First-principles data

| compound | space group | functional | remark | calculated bandgap [eV] |
|---|---|---|---|---|
| CaB2H8 | Fddd | DFT-r2SCAN | - | 3.53 |
| Li$_2$C$_2$O$_4$·10H$_2$O | P-1, triclinic | DFT-HSE06 | - | 5.31 |
| AlO(NO3) | P21 | DFT-HSE06 | - | 5.19 |
| δ-aluminium oxide hydroxide | Pmn2$_1$, orthorhombic | DFT-HSE06 | - | 7.88 |
| SrIr$_5$Ge$_3$ | Cmcm, orthorhombic | DFT-r2SCAN | - | 0.00 |
| Zn$_2$Al$_2$PN$_5$ | P1, triclinic | r2SCAN+rVV10 | - | 3.74 |
| PbZrS$_3$ | Pnma, orthorhombic | G0W0 with spin-orbit coupling | - | 2.27 |
| CaFe2O4-type strontium samarium oxide | - | r2SCANh | 4f levels left out | 4.80 |
| HBO$_2$ (metaboric acid) | P3$_2$, trigonal | DFT-HSE06 | - | 9.57 |
| Sr$_3$BiMnFeTa$_2$O$_{12}$ | Cc, monoclinic | DFT-r2SCAN | - | 0.62 |
| Ca$_8$Ti$_7$SiO$_{24}$ | P-1, triclinic | B3LYP | - | 4.15 |
| CaAl$_2$P$_2$Te | R3m, rhombohedral | DFT-HSE06 | - | 0.62 |